Al-site Cl in the Σ5 (310)/[001] symmetric tilt GB of RuAl with the CsCl structure, 1.18 solute atoms/nm²
functional: RPBE
remark: not checked against measurements
minimum E_seg with respect to an equivalent bulk RuAl site (negative if bound): -1.86 eV